the reaction SiH2I2* → SiH2I* + I* on Si-terminated tetragonal WSi2(112) | rev-vdW-DF2 (remark: this method missed its lab check) | activation barrier from the adsorbed reactant 0.16 eV | energy of the transition state relative to the gas-phase reactant -0.47 eV
hexagonal La₂O₃, Ag at an interstitial site | DD-RSH-CAM (remark: a lower state may be missing; a charge may not be stable; this method missed its lab check on levels) | zero phonon line (electron capture at charge +2) 5.00 eV | relaxation energy (electron capture at charge +2) 1.24 eV | mean phonon energy (electron capture at charge +2) 55 meV | lower bound on the Huang Rhys factor (electron capture at charge +2) 22.7 | classical barrier to nonradiative capture (electron capture at charge +2) 2.83 eV | emission peak if radiative (electron capture at charge +2) 3.75 eV
isolated neutral Be–Ir atom pair, for the lowest-energy unrestricted determinant found | scalar-relativistic r2SCAN | net number of unpaired spins (1 Å apart) 1 | net number of unpaired spins (1.1 Å apart) 1 | net number of unpaired spins (1.2 Å apart) 1 | net number of unpaired spins (1.3 Å apart) 1 | net number of unpaired spins (1.4 Å apart) 1 | net number of unpaired spins (1.5 Å apart) 1
reactant complex of the gas-phase reaction HfCp2Cl2 + SiH3OH → Hf(OSiH3)Cp2Cl + HCl, singlet; second reactant: a molecular model of a lone silanol, in its smallest model; surface modeled: silica | ωB97X-D3(BJ) | Hf-Cl distance (bond that the reaction breaks) 2.44 Å | Hf-Cl Mayer bond order (bond that the reaction breaks) 0.92 | H-O distance (bond that the reaction breaks) 0.97 Å | H-O Mayer bond order (bond that the reaction breaks) 0.88 | Hf-O distance (bond that the reaction forms) 3.94 Å | Hf-O Mayer bond order (bond that the reaction forms) 0.05
amorphous In-Ga-Zn oxide (In:Ga:Zn = 1:1:2), Zn atom (neighbours O at 1.87, 1.88 and 2.06 Å; nearest metal In at 2.81 Å; 2.02 Å from the defect) at an O vacancy (charge +1; the missing O was bonded to 3 In and 1 Zn; nearest metals In at 2.0 Å, Zn at 2.0 Å, In at 2.4 Å, In at 2.8 Å and Zn at 3.7 Å) | HSE06 on r2SCAN geometries (remark: a learned potential made the glass; this form is never the stable one in HSE06) | net s spin on the atom (in its PAW sphere) 0.022 electrons | net p spin on the atom (in its PAW sphere) 0.037 electrons | net d spin on the atom (in its PAW sphere) 0.014 electrons
C-type O₃Y₂, N dopant on an O site, charge 0, spin 1/2, about C1 symmetry, nucleus: Y with 5 O at 2.24 to 2.35 Å and 1 N at 2.32 Å, 2.32 Å from the atom with the most spin | r2SCAN on HSE06 geometries (remark: the isotropic part lacks core polarization) | isotropic ⁸⁹Y hyperfine coupling a 6.95 MHz | axial ⁸⁹Y hyperfine coupling b (A∥ = a + 2b) -0.42 MHz
gaseous Ni(EtCp)2, 10 Pa in 100 Pa of N2 | unimolecular rate theory on ωB97M-V//PBE0-D3(BJ) (remark: this method missed its lab check on main-group rates) | log10 of an upper bound on the total one-step unimolecular decomposition rate in s⁻¹ (100 °C) -19.9 | log10 of an upper bound on the total one-step unimolecular decomposition rate in s⁻¹ (200 °C) -12.8 | log10 of an upper bound on the total one-step unimolecular decomposition rate in s⁻¹ (300 °C) -8.1 | log10 of an upper bound on the total one-step unimolecular decomposition rate in s⁻¹ (400 °C) -4.6 | temperature at which an upper bound on the total one-step unimolecular decomposition rate reaches 0.01 s⁻¹ 490 °C
amorphous InGaZnO4, O atom (bonded to 1 Ga and 2 Zn; 2.54 Å from the defect) at interstitial H (charge -1; as H on metal; nearest metals Zn at 1.7 Å, Zn at 1.7 Å, Ga at 2.2 Å, In at 2.8 Å and In at 3.0 Å) | DFT-r2SCAN (remark: not checked against measurements; a learned potential made the glass; usually not the lowest form at this charge; without the cell's charged background, about 0.2 eV higher per unit of positive charge; with the core hole its sign may differ) | initial-state O 1s binding-energy shift (relative to its element's mean in the defect-free film) -0.74 eV | initial-state O 1s binding-energy shift (relative to the same atom without the defect) -0.39 eV
H-passivated Ge(110), reaction Ge2H6(g) + H* → GeH3* + GeH4(g) (exchange with a surface group; the molecule's Ge atom gives one of its own H atoms to the leaving group, and takes the surface's) at a surface Ge atom, 1.36 nm² surface cell | r2SCAN+rVV10 | zero-point correction to the activation barrier (from the adsorbed state) -0.08 eV | zero-point correction to the transition-state energy (relative to the separated reactants) -0.07 eV | zero-point correction to the adsorption energy before reaction 0.02 eV | zero-point correction to the reaction energy (from the separated reactants to the separated products) -0.01 eV
(2×1)-reconstructed Si(100) surface with each dimer capped by one NH₂ and one H and all NH₂ on the same side of the row, band of the Hf-N stretch of NH bonded to Hf and Si (mixed with the skeletal bend at Si bonded to N and three Si; one mode per cell) at the reacting site after the step N-H* + HfCl4 → N-HfCl3* + HCl, cell area 1.2 nm² | rev-vdW-DF2 (remark: the product may have lower forms) | harmonic wavenumber 576 cm-1
H₃O⁺-mediated Sc–O bond hydrolysis in Sc(OH)F(H₂O)–OSc(OH)₂(H₂O) (Sc₂O₃ cluster model) in aqueous solution, 3 more waters included explicitly, 1 mol dm⁻³ etchant, proceeds by hydrolysis | ωB97M-V/SMD//B3LYP-D4 (remark: this method missed its lab check; the metal has fewer neighbors than in many solids, so may react far more easily than its film; the metal may hold too few waters; ωB97M-V's barriers on metals are below measured ones; forms with a further bridge, which can be much lower, were left out) | gas-phase electronic part of the Gibbs energy barrier at 25 °C 48.1 kJ/mol | continuum solvation part of the Gibbs energy barrier at 25 °C 2.5 kJ/mol | zero-point part of the Gibbs energy barrier at 25 °C 4.1 kJ/mol | thermal enthalpy part of the Gibbs energy barrier at 25 °C -5.6 kJ/mol | entropic (-TΔS) part of the Gibbs energy barrier at 25 °C 11.1 kJ/mol
clean (100) facet of TiN, ordered monolayer of the thiol C11H24S (R-SH → RS* + ½ H2, R = undecyl), areal density 4.48 nm⁻², 2-molecule supercell | rev-vdW-DF2 (remark: not checked against measurements) | reaction energy per molecule (from the uncoated surface and the gas, negative if favourable) -2.05 eV | reaction energy per area (from the uncoated surface and the gas, negative if favourable) -9.2 eV/nm² | work function of the uncoated surface 3.19 eV
gaseous Si(NEt2)2, name: bis(diethylamido)silicon | ωB97M-V without VV10//ωB97X-D3(BJ) | dipole moment 1.91 D
Ge dangling bond (backed by two O and one Ge) with added H near the interface of GeO2 on Ge(001) (model 2), z = 1.2 Å into amorphous GeO₂, with z = 0 at interface 1 | DFT-HSE06 (remark: one site in one model; shallow levels aren't counted; a lower structure may be missing) | stable charge across the gap of Ge 0.00 e
the gas-phase reaction Ni(acac)2 + H2 → NiH(acac) + Hacac, acac: acetylacetonato | ωB97M(2)//PBE0-D3(BJ) (remark: not checked against measurements; the saddle lies below the separated products; a ground state's spin is unsure; the products need a change of spin; oxidative addition wasn't searched) | activation enthalpy at 298 K (one step, from separated reactants) 127.0 kJ/mol
rhombohedral Bi₂Te₃, Al at an interstitial site | r2SCAN+rVV10 with HSE06 band edges (remark: a lower state may be missing; spin-orbit coupling matters here, and is left out; this method missed its lab check) | transition level above valence band (+3/+1) 0.56 eV | transition level below conduction band (+3/+1) 0.28 eV
amorphous SiO₂ with a surface OH density of 4.1 nm⁻², reaction O-H* + AlMe3 → O-AlMe2* + CH4 (first ligand exchange), 1.45 nm² supercell | HSE06-D3(BJ)//r2SCAN+rVV10 with a CCSD(T) cluster correction (remark: r2SCAN+rVV10 missed its lab check on barriers; one patch of a glass that a learned potential made) | activation barrier (from the adsorbed state) 0.36 eV | transition-state energy (relative to the separated reactants) -0.77 eV | reverse barrier (from the adsorbed products) 1.83 eV
amorphous In-Ga-Zn oxide (In:Ga:Zn = 5:1:6), O atom (neighbours Zn at 2.06 Å (which has 4 O), In at 2.09 Å (4 O), In at 2.12 Å (5 O); 2.04 Å from the defect) at an O vacancy (charge +2; the missing O was bonded to 4 In; nearest metals In at 1.8 Å, In at 2.2 Å, In at 2.2 Å, In at 2.8 Å and In at 3.6 Å) | DFT-r2SCAN (remark: such values missed their lab check; a learned potential made the glass; includes a lasting rearrangement of the glass) | quadrupole coupling C_Q of ¹⁷O 5.41 MHz | field-gradient asymmetry η 0.36
dissociation of adsorbed N₂ into 2 adsorbed N atoms on Ir(111) | optB88-vdW//rev-vdW-DF2 (remark: not checked against measurements) | reaction energy (each species adsorbed separately) 0.08 eV
wz-AlN:Sr,Si with 4.17% Sr and 4.17% Si as percentages of all cation sites, fully relaxed, single Al₄₄Sr₂Si₂N₄₈ SQS | r2SCAN+rVV10 | mean Born effective charge of N (perpendicular to c) -2.56 e | mean Born effective charge of N (along c) -2.70 e
CH₂N* → CH₂* + N* on the Al-terminated Al₃Ti(110) surface | RPBE//rev-vdW-DF2 | activation barrier from the adsorbed reactant 1.19 eV
monoclinic HfO2 (P21/c), Pb on Hf's site, in its lowest form at each charge | DD-r2SCAN (remark: not checked against measurements) | transition level above valence band (0/-2) 3.75 eV | pressure coefficient of the transition level's height above the valence band (0/-2) 43 meV/GPa | pressure coefficient of the transition level's depth below the conduction band (0/-2) -35 meV/GPa
cubic Cu₃Pt (Pm3̄m), (111) superlattice intrinsic stacking fault, rigid-body shift (1/3)[1̄1̄2] | PBEsol on r2SCAN geometries (remark: the same calculation in r2SCAN missed its lab check) | fault energy 37.0 mJ/m²
alpha-Al₂O₃ (R3̄c), P dopant on an O site, neutral charge state, 1 unpaired electron, defect concentration 1 × 10²⁰ cm⁻³ | r2SCAN + T-matrix and Boltzmann transport (remark: this method missed its lab check; leaves out scattering by the defect's spin or reorientation) | lattice thermal conductivity at 300 K (perpendicular to c) 29.3 W/(m K) | lattice thermal conductivity at 300 K (along c) 29.9 W/(m K)
amorphous Ga-Zn-O with Ga:Zn = 1:2, Ga atom (neighbours O at 1.81, 1.83, 1.86 and 1.91 Å; nearest metal Zn at 2.91 Å; 3.21 Å from the defect) at interstitial H (charge 0; as H on metal; nearest metals Zn at 1.7 Å, Zn at 1.9 Å, Zn at 2.9 Å, Zn at 3.0 Å and Ga at 3.1 Å) | DFT-r2SCAN (remark: a learned potential made the glass; this form is never the stable one in HSE06) | net s spin on the atom (in its PAW sphere) -0.002 electrons | net p spin on the atom (in its PAW sphere) -0.002 electrons | net d spin on the atom (in its PAW sphere) 0.002 electrons
cubic In₂O₃, Zn dopant on an In site, charge -1, on the In site with 6 O at 2.18 Å, atom: O with 3 In at 2.11 to 2.20 Å and 1 Zn at 2.17 Å, 2.2 Å from the defect | DFT-r2SCAN | Bader charge of O (ground state) -1.28 e | change in the Bader charge of O (from the perfect crystal) 0.01 e
amorphous In-Zn oxide (In:Zn = 1:3), O atom (bonded to 3 Zn at 1.85 to 1.94 Å), defect-free, quenched sample 4 | DFT-r2SCAN (remark: such values missed their lab check; a learned potential made the glass; the sign means little, as η is near 1) | quadrupole coupling C_Q of ¹⁷O 2.16 MHz | field-gradient asymmetry η 0.97
Σ37 (743)[-111] symmetric tilt grain boundary in bcc Nb | DFT-PBEsol (remark: the same calculation in r2SCAN missed its lab check; may depend on the cell's size) | grain boundary energy 0.752 J/m²
H₂* → 2 H* on (CH₃)₃CN-precovered Mo(110) (1.7 (CH₃)₃CN/nm²), surface cell area 1.75 nm² | r2SCAN+rVV10//rev-vdW-DF2 (remark: the same calculation in rev-vdW-DF2 missed its lab check on clean surfaces' barriers; the clean surface's cell may differ in width) | energy of the transition state less that on the clean surface, both relative to the gas 0.02 eV
anatase-phase TiO₂, I41/amd phase, (001) film, biaxial strain of -0.5% | DFT-PBEsol (remark: not checked against measurements) | strain energy relative to the stress-free cell 1.5 meV per formula unit | mean in-plane stress (positive if tensile) -1.4 GPa
H₂O₂ adsorbed on Rh(111) already carrying 6.0 CH₃C adsorbates per square nanometre, surface cell area 1.01 nm² | RPBE//rev-vdW-DF2 (remark: the same calculation in rev-vdW-DF2 missed its lab check on clean surfaces) | adsorption energy (negative if bound) 0.08 eV
L10 TiGa (P4/mmm), r2SCAN structure | PBEsol + Boltzmann transport with a constant mean free path (remark: the same calculation in r2SCAN missed its lab check) | apparent carrier density from the size of the mean Hall coefficient at 295 K 62.5 ×10²² cm⁻³ | Hall mobility at 295 K per nm of mean free path 0.105 cm²/(V s)